Within r²SCAN+rVV10, a neutral vacancy on the nitrogen sublattice (VN) (site 5 of 7) in Sc₄Al₃N₇ [No. 8] (42-atom cell, chemical potentials of the pure elements) is found to have an E_form of 4.39 eV.

A neutral tungsten antisite on the molybdenum site (WMo) (next to 8 Mo) in WMo₃ [No. 123] (supercell size: 32 atoms) was studied in r2SCAN, where its mean outward NN displacement Δr around the defect equals 0.002 Å and its maximum host-atom displacement equals 0.002 Å.

In2Ga2N3As [P3m1] was studied in vdW-DF3-opt1, where its density of states N(E) averaged over approximately E_F ± 0.2 eV equals 0.065 states/eV per atom.

Within PBEsol, the (010) surface of Co₃NiCu₃ [No. 44] (5.2 Å thin film) is found to have a net spin moment of 0.83 μ_B/atom.

Ru₄Co₃NiAl₈ [No. 139] was studied in r2SCAN, where its density of states N(E) averaged over approximately E_F ± 0.4 eV equals 0.425 states/eV per atom and its enthalpy of mixing ΔH_mix from the P4/mmm end members RuCoAl₂ and RuNiAl₂ equals -5.121 meV/atom.

The (10-10) surface of Sc₂Ir₃Ga [No. 164] (3.8 Å thin film) was studied in rev-vdW-DF2, where its E_vac − E_F equals 3.33 eV.

Within r2SCAN, a neutral germanium self-interstitial (Geᵢ) in Y₂Ni₄SnGe₃ [No. 115] (30-atom cell, chemical potentials of the pure elements) is found to have an E_form of 2.41 eV.

The (100) surface of YRh₂Zn₂ [No. 127] (10.8 Å thin film) was studied in HSE12, where its density of states N(E) averaged over approximately E_F ± 0.2 eV equals 0.319 states/eV per atom.